DFT results

| Formula | Space group | Case | Functional | Formation energy from the elements [eV/atom] |
|---|---|---|---|---|
| Cu1 In1 S1 Se1 | P-4 | SL with (m, n) = (2, 2) | AM05 | -0.41 |